| crystal | symmetry | theory | calculated E_gap with SO coupling [eV] | density [g/cc] | decomposition energy (negative if stable) [meV/atom] |
|---|---|---|---|---|---|
| BaSr3Ga8(SeO3)16 | P1 | HSE | 5.77 | 4.63 | 2 |